First-principles data

Q: What does r2SCAN give for Ca7 Ge3 N2 (Cmmm)?
A: The CIELAB lightness L* is 67, the CIE 1976 a* coordinate is -1, the CIE 1976 b* coordinate is -2 and the chroma in the CIE L*a*b* colour space is 2.